DFT results

When BaB2S [P4/mmm, #123] is calculated with r²SCAN+rVV10, the ⟨γ⟩_Wulff is 0.62 J m⁻², the relative area of the most exposed facet family in the Wulff construction is 62 %, the ECS flatness is 3.4, the crystal elongation from the Wulff construction is 1, the equilibrium morphology sphericity is 0.71 and the formation energy of a 5-nanometer particle is -1.102 eV per atom. We ran r²SCAN on the CoMnB2(001) surface [Amm2, #38] and found that its surface formation energy is 2.2 J m⁻². When the AlYCa(320) surface [P63/mmc, #194] is calculated with r²SCAN, the surface formation energy is 1.0 J m⁻². We ran r²SCAN on Be17Ce2 [R-3m, #166] and found that its formation energy per atom is -0.1 eV per atom. When the MnP-type zirconium monotelluride(011) surface is calculated with r²SCAN, the surface formation energy is 0.9 J m⁻². We ran r²SCAN+rVV10 on the NbCu2AgTe4(100) surface [P-42m, #111] and found that its surface formation energy is 0.5 J m⁻². We ran PBEsol on Ru4CuPb3O14 [R-3m, #166] and found that its compression modulus is 171 GPa. We ran a search for hops corrected in HSE06 (with a learned potential, which alone relaxed some or all structures) on MgNiPt3O8 [R-3m] (ion: Cu, by: interstitial, directions: 1) and found that its copper interstitial migration energy along the most favorable pathway (HSE06) is 1.45 eV. When the (100) surface of In3AsTe3 [Cm] is calculated with r²SCAN, the surface formation energy is 0.4 J m⁻². We ran r²SCAN on Al8Ni7Sr [P4/mmm, #123] and found that its calculated VBM–CBM gap is 0.0 eV. We ran HSE06 on TiTeO5 [P21/c, #14] and found that its calculated VBM–CBM gap is 3.6 eV. When PaYO4 [I41/amd, #141] is calculated with HSE06, the calculated VBM–CBM gap is 4.5 eV. We ran HSE06 on VAg3Te4 [P-43m, #215] and found that its calculated VBM–CBM gap is 1.3 eV. When the (012) surface plane of rubidium perrhenate (RbReO4) [Pnma, #62] is calculated with r²SCAN+rVV10, the surface formation energy is 0.3 J m⁻². When ZnCd5Hg4Te2S8 [C2, #5] is calculated with r²SCAN, the electronic dielectric permittivity εel (r2SCAN meta-GGA) is 7.70. We ran r²SCAN on VTi4Th2Ca2RbO16 [P21/c, #14] and found that its compression modulus is 114 GPa. We ran r²SCAN on AlW2Ti2C3 [P-6m2, #187] and found that its formation energy per atom is -0.6 eV per atom. We ran r²SCAN+rVV10 on N3SO2F [Cc] and found that its density is 2.18 g/cm³, its decomposition energy ΔEd (compound minus competing phases) is 343 meV per atom and its crystal binding energy relative to isolated atoms is 3.94 eV per atom. We ran r²SCAN0 on rutile germania [P42/mnm, #136] and found that its calculated VBM–CBM gap is 5.4 eV. Experiment gives GeO2 (P42/mnm) a band gap of 4.6 eV (rutile). We ran HSE06 on ScCu2YTe4 [P3m1, #156] and found that its V/N is 27 Å3/atom. When V15IrIn15SbO64 [P1, #1] is calculated with HSE06, the calculated VBM–CBM gap is 1.9 eV. We ran a learned potential, on a structure that the potential relaxed and DFT didn't on Fe7Mn6Ge5 [P-62m, #189] and found that its MLIP-relaxed volume (no DFT relaxation) is 13.03 Å3/atom, its E_f (MLIP energy and geometry, not DFT-relaxed) is -0.073 eV per atom and its ΔE_MLIP vs. competing phases (MLIP-relaxed, not DFT-relaxed) is 62 meV per atom. We ran r²SCAN+rVV10 on LiB38N38 [P-3, #147] and found that its density is 2.34 g/cm³, its decomposition energy ΔEd (compound minus competing phases) is 19 meV per atom and its crystal binding energy relative to isolated atoms is 6.87 eV per atom. When the (110) surface of NiWO4 [P2/c] is calculated with r²SCAN+U, the surface formation energy is 1.0 J m⁻². When the Nd14O20Se(12-31) surface [P-3, #147] is calculated with r²SCAN+U, the surface formation energy is 0.8 J m⁻². We ran r²SCAN+U on MnHfO3 [Pba2] and found that its density is 7.53 g/cm³ and its decomposition energy ΔEd (compound minus competing phases) is 19 meV per atom. We ran r²SCAN+rVV10 on In2TlKSe4 [P4/mcc, #124] and found that its V/N is 28 Å3/atom. When L10 PtV is calculated with r²SCAN, the site magnetic moment (max.) is 1.10 Bohr magnetons, the μ0M is 0.00 T, the modulus of the electron spin polarization P(EF) is 0.00 % and the ferromagnetic stabilization energy relative to the lowest competing magnetic order is -43 meV per magnetic atom. We ran r²SCAN on a neutral Al vacancy in VFeOsAl [F-43m] (Al-rich) and found that its defect formation energy is 4.0 eV. When Al18Mg5Na2O32F2 [R-3m, #166] is calculated with r²SCAN, the V/N is 10 Å3/atom. When FeK2Si3O9 [P-1, #2] is calculated with r²SCAN+U, the formation energy per atom is -2.6 eV per atom. We ran r²SCAN on In2Be2O5 [P-1, #2] and found that its density is 5.25 g/cm³ and its crystal binding energy relative to isolated atoms is 5.18 eV per atom.